Simulation summary

HSE06 (partly with r²SCAN force constants) + T-matrix and Boltzmann transport gives iron substituting for silicon in 3C-carborundum (space group No. 216) (1 × 10²⁰ cm⁻³ defects in the +1 charge state, 1 unpaired electron each, excluding scattering by free carriers) (remark: the same calculation in r2SCAN missed its lab check on dopants that give free carriers; the defect's scattering is probably a little low; leaves out scattering by the defect's spin or reorientation; may not be converged in the phonon mesh; from a small supercell, whose images affect the defect strongly) a reduction of the lattice thermal conductivity at 300 K of 50 % and an added thermal resistivity at 300 K of 1.8 m K/kW.